Calculated properties

r²SCAN+rVV10 gives an individual F atom on a defect-free, free-standing trigonal prismatic (1H) WSe2 monolayer (at the transition state for passing through) a distance from the sheet's mid-plane of 1.56 Å, a Bader charge of F of -0.77 e, a magnetic moment in the PAW sphere of F of 0.08 μB, a shortest distance from the guest F to the sheet's Se of 2.27 Å, a shortest distance from the guest F to the sheet's W of 2.46 Å and a largest displacement of an atom of the sheet of 0.38 Å.

r²SCAN on HSE06 geometries gives Re on Al's site in α-Al2O3 (R-3c) (charge +1, spin 3/2, about C3 symmetry, nucleus: Al with 6 O at 1.85 to 1.98 Å, 3.53 Å from the atom with the most spin, mean of 3 alike) a net spin on the atom (in its Voronoi cell) of 0.004 electrons.

DD-r²SCAN gives carbon incorporated on the silicon sublattice adjacent to germanium incorporated on the silicon sublattice in beta-trisilicon tetranitride (P6_3/m) (net spin 0 μB at charge -2 and 1 μB at charge -3, in a metastable form at charge -2) (remark: one charge is never the lowest (negative U); such values missed their lab check) a relaxation energy (charge -2, from the geometry of charge -3) of 1.66 eV.

LAK ΔSCF on r²SCAN geometries gives an O atom (neighbours Ga at 1.82 Å (which has 5 O), Ga at 1.89 Å (5 O), Ga at 1.92 Å (5 O)) in amorphous indium gallium oxide with an atomic In:Ga ratio of 1:5 (defect-free, quenched sample 7) (remark: not checked against measurements; a learned potential made the glass) a core-level O 1s binding-energy shift (relative to its element's mean in the defect-free film) of -0.42 eV.

RPBE ΔSCF on r²SCAN+rVV10 geometries gives a Si atom (in ClH2Si; bonded to 2 H and Cl, and to 2 Cu of the surface) of reacted SiH2Cl2 (split into ClH2Si (on Cu) and Cl (on Cu)) on bare Cu(100) (coverage 0.99 per nm²) (remark: not checked against measurements; other products may be lower) a core-level Si 2p3/2 binding-energy shift (relative to Si bonded to 2 H and 2 Cl in gaseous SiH2Cl2, after adding the adsorbate-free surface's work function) of -3.91 eV.

rev-vdW-DF2 predicts that the surface reaction Zn(C2H5)2_ads → Zn(C2H5)_ads + C2H5_ads on Rh(111) with a Zn precoverage of 15.9 × 10¹⁴ atoms/cm² (1.01 nm² cell) (remark: this method missed its lab check on clean surfaces' barriers) has an activation barrier from the adsorbed reactant of 0.20 eV and an energy of the transition state relative to the gas-phase reactant of -0.26 eV.

optB86b-vdW on r²SCAN geometries gives platinum incorporated on the iridium sublattice in iridium monosilicide (Pnma) (rich limits set by the pure elements or spontaneous vacancies, ignoring other compounds) (remark: not checked against measurements) a solution energy (Ir-rich, Pt from bulk Pt) of -0.31 eV and a solution energy (Si-rich, Pt from bulk Pt) of -1.61 eV.

r²SCAN+rVV10 gives Si(OEt)4 adsorbed on bare Ta(110) (coverage 0.81 per nm², intact) (remark: at best metastable, as a reacted form is lower in r2SCAN+rVV10) a deformation energy of the surface of 0.50 eV, a deformation energy of the adsorbate of 4.15 eV, an interaction energy of the deformed adsorbate and surface of -7.26 eV and a nonlocal dispersion term of the adsorption energy of -1.00 eV.

r²SCAN-D4/SMD//B3LYP-D4 with 12 explicit outer waters gives the aqueous-phase addition reaction [WO4]²⁻ + C6H6O → [WO3(C6H5O)(OH)]²⁻ (ligand, in any protonation state: phenolate) (remark: not checked against measurements, and ωB97M-V/SMD's mean absolute error on binding constants is 2.5 log units) a log10 of the equilibrium constant at 25 °C of -4.3.

rev-vdW-DF2 gives CH2CH2OH on Cl-precovered Ir(111) (7.8 Cl/nm²) (1.03 nm² cell) (remark: the layer rearranges into a higher form than its reference, and a lower one may exist; the search may have missed a lower arrangement of the layer) a shortest bond from adsorbate C to surface Ir of 2.12 Å, a shortest bond from adsorbate O to surface Ir of 2.15 Å, a longest C-H bond length within the adsorbate of 1.11 Å, a C-C bond length within the adsorbate of 1.49 Å, a C-O bond length within the adsorbate of 1.46 Å and a O-H bond length within the adsorbate of 1.00 Å.

harmonic transition-state theory on optB88-vdW//rev-vdW-DF2 predicts that the reaction AlCpCl2* → AlCl2* + (Cp)* on Al/Rh-terminated RhAl(110) (remark: the same calculation in rev-vdW-DF2 missed its lab check on barriers; an adsorbate's ring lies on the surface, and has nearly left its metal) has a log10 of the forward rate constant in s⁻¹ (200 °C) of 10.8, a log10 of the forward rate constant in s⁻¹ (300 °C) of 11.2 and a log10 of the forward rate constant in s⁻¹ (400 °C) of 11.5.

ωB97M-V/SMD//B3LYP-D4 with no outer waters predicts that the aqueous conversion of [Mn(C2H3O2)2(H2O)3] (distorted octahedral, sextet, ligand bound by 3 carboxyl O) to [Mn(C2H3O2)2(H2O)2] (octahedral, sextet, ligand bound by 4 carboxyl O) (balanced by liquid water; ligand, in any protonation state: acetate) (remark: not checked against measurements) has a standard Gibbs energy change at 25 °C of 0.4 kJ/mol.

harmonic transition-state theory on r²SCAN+rVV10//rev-vdW-DF2 predicts that the reaction Ti(CH3)2Cp2* → Ti(CH3)2(Cp)* + (Cp)* on N/Ti-terminated TiN(100) (remark: the same calculation in rev-vdW-DF2 missed its lab check on barriers; DFT didn't follow the whole path) has a log10 of the forward rate constant in s⁻¹ (200 °C) of 1.2, a log10 of the forward rate constant in s⁻¹ (300 °C) of 3.2, a log10 of the forward rate constant in s⁻¹ (400 °C) of 4.6, a log10 of the backward rate constant in s⁻¹ (300 °C, per site at unit coverages) of -9.0 and a log10 of the reaction probability per collision from the gas (300 °C) of -5.0.

LAK on r²SCAN geometries gives an O atom (bonded to 3 In and 1 Zn; 3.09 Å from the defect) at an O vacancy (charge +2; the missing O was bonded to 3 In; nearest metals In at 2.4 Å, In at 2.5 Å, Zn at 2.8 Å, In at 3.2 Å and In at 3.4 Å) in amorphous indium zinc oxide with an atomic In:Zn ratio of 2:1 (remark: such values missed their lab check; a learned potential made the glass) a quadrupole coupling C_Q of ¹⁷O of -2.98 MHz.

PBE0-D3(BJ) on r²SCAN+rVV10 geometries predicts that the reaction Si-O + H2S → Si-SH + H-O of one molecule with one Si-O bond in BPSG with an atomic ratio B:P:Si = 3:2:14 (modeled as Si28B6P4O75) (at one 1.66 Å bond picked for a low transition state, with the attacked Si bonded to 4 O, and the leaving O to 1 P and 1 Si at an angle of 123° to the bond) (remark: the same calculation in r2SCAN+rVV10 missed its lab check on reaction energies; the glass is a bond-switching model; other bonds change too; includes a lasting rearrangement of the glass) has a reaction energy (from the free gas and the empty glass, negative if favourable) of 0.03 eV.

rev-vdW-DF2//r²SCAN+rVV10 gives the reaction O(surface) + Br2(g) → 2 Br(surface) + 1/2 O2(g) on surface obtained from bare rutile SnO2(110) by removing 2.3 O per nm² and incorporating 2 Br for every O lost (1.29 nm² cell) (remark: not checked against measurements; sensitive to the slab's thickness) a mean reaction energy (from zero up to this coverage) of -0.62 eV.

HSE06 + one-dimensional multiphonon theory predicts that O on C's site next to a vacancy of C in 4H-SiC (P63mc) (on the hexagonal site of C and the quasi-cubic site of C, net spin 0 μB at charge 0 and 1 μB at charge -1, in a metastable form at charge 0) (remark: such values missed their lab check badly, and real capture can be far faster) has a direct multiphonon capture cross-section at 300 K (electron capture at charge 0) of 1.4e-15 cm², a direct multiphonon capture cross-section at 150 K (electron capture at charge 0) of 2.2e-15 cm², a direct multiphonon capture cross-section at 450 K (electron capture at charge 0) of 1.1e-15 cm², a direct multiphonon capture coefficient at 300 K (electron capture at charge 0) of 2.8e-08 cm³/s and an activation energy of the capture cross-section near 300 K (electron capture at charge 0) of -0.02 eV.

binary-encounter-Bethe (BEB) theory on G0W0 levels//ωB97X-D3(BJ) gives gaseous SiF3I (name: trifluoroiodosilane) (remark: not checked against measurements) an electron-impact ionization rate coefficient (Maxwellian electrons, kT = 2 eV) of 1.8e-16 m³/s, an electron-impact ionization rate coefficient (Maxwellian electrons, kT = 3 eV) of 1.6e-15 m³/s, an electron-impact ionization rate coefficient (Maxwellian electrons, kT = 5 eV) of 1.1e-14 m³/s and an electron-impact ionization rate coefficient (Maxwellian electrons, kT = 10 eV) of 6.4e-14 m³/s.

PW6B95-D3(BJ)//ωB97X-D3(BJ) predicts that the gas-phase oxidative addition Mo(C6H6)(CO)2 + H2O → MoH(C6H6)(OH)(CO)2 (remark: the same calculation in ωB97M-V missed its lab check on activation energies) has an activation enthalpy at 298 K (from separated reactants, singlet path) of 38.2 kJ/mol.

r²SCAN on HSE06 geometries predicts that silver incorporated on the zinc sublattice adjacent to lithium incorporated on the zinc sublattice in wurtzite zinc monoxide (P6_3mc) (charge -1, spin 1/2, about Cs symmetry, nucleus: Zn with 4 O at 1.92 to 1.98 Å, 3.21 Å from the atom with the most spin, mean of 2 alike) (remark: the isotropic part lacks core polarization) has an isotropic ⁶⁷Zn hyperfine coupling a of -7.73 MHz and an axial ⁶⁷Zn hyperfine coupling b (A∥ = a + 2b) of -0.76 MHz.

PBEsol gives randomly distributed substitutional Ir on Al sites in scandium trialuminide (Pm-3m) (2.9 per 100 lattice sites, or 4% of the Al sites) a density of 3.58 g/cm³ and a volume change from the perfect crystal with as many sites (uncertain by 0.5 points or more) of -0.9 %.

rev-vdW-DF2 gives H in place of one Co atom 0.1 Å below the Co/Si-terminated CoSi(100) surface (H sits at the side of the vacancy, whose formation is included) a height of H above the clean surface's top atoms of 1.45 Å, a displacement of H from the lattice site of 2.39 Å, a distance from H to the nearest Si of 1.51 Å, a Bader charge of H of -0.58 e and a largest displacement of a host atom of 0.17 Å.

DD-RSH-CAM gives silver incorporated on the hafnium sublattice in ordered Hf0.5Zr0.5O2 (Cmmm) a zero phonon line (electron capture at charge -2) of 3.42 eV, a relaxation energy (electron capture at charge -2) of 1.28 eV, a mean phonon energy (electron capture at charge -2) of 72 meV, a lower bound on the Huang Rhys factor (electron capture at charge -2) of 17.7, a classical barrier to nonradiative capture (electron capture at charge -2) of 0.90 eV and an emission peak if radiative (electron capture at charge -2) of 2.14 eV.

r²SCAN+rVV10 gives w-Al0.75Sc0.25N:(Be,O) with Be substituting 8.33% of cations and O substituting 8.33% of anions (stress-free, one quasi-random Al32Sc12Be4N44O4 cell, uniform polarization reversal through the layered hexagonal structure) (remark: not checked against measurements) a switching barrier of 117.5 meV per formula unit, an energy of the reversed state relative to the start, with the dopants left in place of 1.7 meV per formula unit and a spontaneous polarization (half the charge switched along c) of 114.2 μC/cm².